Calculated properties

| Compound | Case | Theory | Remark | Gas-phase electronic part of the Gibbs energy barrier at 25 °C [kJ/mol] | Continuum solvation part of the Gibbs energy barrier at 25 °C [kJ/mol] | Zero-point part of the Gibbs energy barrier at 25 °C [kJ/mol] | Thermal enthalpy part of the Gibbs energy barrier at 25 °C [kJ/mol] | Entropic (-TΔS) part of the Gibbs energy barrier at 25 °C [kJ/mol] |
|---|---|---|---|---|---|---|---|---|
| aqueous-phase oxidation of GeH(GeH3)(SiH3)-SiH3 (a cluster representing SiGe) at the Ge-Si bond by the HO2⁻ ion | 3 further explicit waters, etchant at 1 mol/L, multistep oxidation | ωB97M-V/SMD//B3LYP-D4 | this method missed its lab check; ωB97M-V's barriers for Ge and SiGe are far above those from measured etch rates | -115.3 | 100.5 | 5.2 | 0.9 | 51.3 |